Calculated properties

With HISS, we obtain for Al2B3P4As (R3m) a calculated VBM–CBM gap of 1.47 eV.